First-principles data

monoclinic vanadium(III) oxide, start: r²SCAN+U
functional: DFT (r2SCAN+U)
band gap of the r2SCAN+U starting point for G0W0: 0.66 eV